Simulation summary

With r2SCAN meta-GGA, we obtain for a near-interface V_O plus H for Al2O3 on As-terminated In0.5Ga0.5As(001) (depth 2.8 Å into a-Al2O3 above interface 1, the upper In0.5Ga0.5As(001) face with As termination) (remark: one site in one model; not checked against measurements) a H dissociation energy to an interstitial site 5.0 Å into a-Al2O3, E_F at the In0.5Ga0.5As VBM (positive if bound) of 0.73 eV, a hydrogen binding energy relative to the interstitial 5.0 Å inside amorphous Al2O3, with the Fermi level at the middle of the In0.5Ga0.5As band gap (positive if bound) of 0.53 eV and a binding energy of H relative to an interstitial H 5.0 Å into the amorphous Al2O3, E_F at the conduction-band minimum of In0.5Ga0.5As (positive = bound) of 0.34 eV.